Simulation summary

harmonic transition-state theory on RPBE//rev-vdW-DF2 gives the decomposition of surface-bound CCCHCO to surface-bound CCHCC and oxygen adatom on Ir(100) a log10 of the forward rate constant in s⁻¹ (200 °C) of -3.1, a log10 of the forward rate constant in s⁻¹ (300 °C) of -0.5, a log10 of the forward rate constant in s⁻¹ (400 °C) of 1.4 and a log10 of the backward rate constant in s⁻¹ (300 °C, per site at unit coverages) of 4.2. r²SCAN with half a core hole gives an O atom (neighbours Ga at 1.81 Å (which has 4 O), Zn at 1.86 Å (4 O), Zn at 1.93 Å (4 O)) in amorphous multicomponent oxide with In, Ga and Zn cations in a mole ratio of 1:1:4 (defect-free quenched configuration #6, spectral broadening 1 eV, measured ZnO peak used as the energy calibration standard) (remark: such values missed their lab check; a learned potential made the glass) an onset of the O K-edge absorption (where the cross-section reaches 0.25 Mb) of 532.40 eV, a centroid of the O K-edge absorption (over 528 to 548 eV) of 539.16 eV, a peak energy of the O K-edge absorption (1st of 3 peaks) of 536.5 eV, a peak energy of the O K-edge absorption (2nd of 3 peaks) of 540.6 eV and a peak energy of the O K-edge absorption (3rd of 3 peaks) of 542.4 eV. r²SCAN molecular dynamics predicts that one impact of a neutral 35 eV Ar atom on clean Si(100)-p(2×2) with buckled dimers (incident along the surface normal, impact point 0.1 Å from the centre of the widest gap among the topmost atoms, path 2.00 Å from Si at 1.4 Å below the top and 0.10 Å from Si at 2.7 Å below the top, substrate at 0 K, depths relative to the highest host atom, positive downward) (remark: one trajectory, not a mean) has a distance from the projectile to its nearest atom (at 1 fs) of 3.79 Å, a distance from the projectile to its nearest atom (at 6 fs) of 3.46 Å, a distance from the projectile to its nearest atom (at 11 fs) of 3.06 Å, a distance from the projectile to its nearest atom (at 16.1 fs) of 2.61 Å, a distance from the projectile to its nearest atom (at 21.3 fs) of 2.26 Å and a distance from the projectile to its nearest atom (at 26.9 fs) of 1.68 Å. r²SCAN predicts that a complex of sodium replacing magnesium and gallium replacing magnesium in periclase (magnesium oxide) (minimum-energy configuration at every charge state) (remark: not checked against measurements) has a lowest principal value of the elastic dipole (positive if it expands the crystal) (charge 0) of 2.6 eV, a middle principal value of the elastic dipole (positive if it expands the crystal) (charge 0) of 3.8 eV and a highest principal value of the elastic dipole (positive if it expands the crystal) (charge 0) of 3.8 eV.